Calculated properties

Compound & Space group & Case & Theory & Remark & Result \\
\hline
interface model of orthorhombic Hf0.5Zr0.5O2(100) on a-SiO2 & - & Hf atom (bonded to 6 O at 2.10 to 2.34 Å and 1 Si at 2.83 Å; 1.9 Å from the defect's centre; 1.3 Å into the orthorhombic Hf0.5Zr0.5O2 from the interface) at an O vacancy (charge -1; spin moment 1 μB; 0.3 Å into the orthorhombic Hf0.5Zr0.5O2 from the interface) in a stack & PBEsol ΔSCF on HSE06 geometries & atoms' shifts narrowly missed their lab check; one small model of the interface; the alloy is an ordered stand-in; the mean of any spin-split line; the frozen core made Hf's shifts 21% too large in test molecules & core-level Hf 4f binding-energy shift (relative to the mean line inside the orthorhombic Hf0.5Zr0.5O2 without the defect) -0.90 eV \\
amorphous HfO2 on amorphous SiO2 & - & Hf atom (bonded to 6 O at 2.01 to 2.46 Å; 6.0 Å into the amorphous HfO2 from the interface) in a stack & PBEsol ΔSCF on HSE06 geometries & atoms' shifts narrowly missed their lab check; one small model of the interface; the frozen core made Hf's shifts 21% too large in test molecules & core-level Hf 4f binding-energy shift (relative to the mean line inside the amorphous HfO2) 0.17 eV; initial-state part of the Hf 4f shift (relative to the mean line inside the amorphous HfO2) 0.20 eV; final-state (screening) part of the Hf 4f shift (relative to the mean line inside the amorphous HfO2) -0.03 eV \\
interface model of orthorhombic HfO2(100) on a-Al2O3 & - & Hf atom (bonded to 6 O at 2.01 to 2.14 Å; 1.6 Å into the orthorhombic HfO2 from the interface) in a stack & HSE06 ΔSCF & atoms' shifts narrowly missed their lab check; one small model of the interface; the frozen core made Hf's shifts 21% too large in test molecules & core-level Hf 4f binding-energy shift (relative to the mean line inside the orthorhombic HfO2) -0.30 eV \\
monoclinic HfO2(010) between TiN(001) electrodes with 7.5 more O per nm² & - & Hf atom (bonded to 7 O at 2.04 to 2.38 Å; 2.1 Å from the defect's centre; 3.2 Å into the monoclinic HfO2(010) from the electrode's outer plane) at an O vacancy (2.1 Å into the monoclinic HfO2(010) from the electrode's outer plane) in a stack & LAK ΔSCF on r2SCAN geometries & atoms' shifts narrowly missed their lab check; one small model of the interface; includes a wider rearrangement of the stack; the shift's zero is unsure by a few tenths of an eV; the frozen core made Hf's shifts 21% too large in test molecules & core-level Hf 4f binding-energy shift (relative to the mean line 3 to 5.5 Å from the metal in the monoclinic HfO2(010) without the defect) 0.38 eV \\
monoclinic hafnium oxide & - & C–S complex (CO–SO), charge -2, on the O site with 4 Hf at 2.14 to 2.25 Å and the O site with 3 Hf at 2.04 to 2.14 Å, atom: Hf with 1 C at 2.09 Å, 5 O at 2.12 to 2.27 Å and 1 S at 2.39 Å, 2.1 Å from the defect & HSE06 ΔSCF on r2SCAN geometries & such values missed their lab check, which had only other elements; the frozen core may make Hf's shifts 10 to 20% too large & core-level Hf 4f binding-energy shift (relative to the perfect crystal) -1.72 eV \\
HfZrO4 & Pc & N on O's site, polar orthorhombic phase, Hf and Zr in alternate (001) planes, charge +3, on the O site with 2 Zr at 2.04 to 2.16 Å and 1 Hf at 2.13 Å, atom: Hf with 6 O at 2.05 to 2.13 Å and 1 N at 2.19 Å, 2.2 Å from the defect & PBEsol ΔSCF on r2SCAN geometries & such values missed their lab check, which had only other elements; the frozen core may make Hf's shifts 10 to 20% too large & core-level Hf 4f binding-energy shift (relative to the perfect crystal) 0.21 eV \\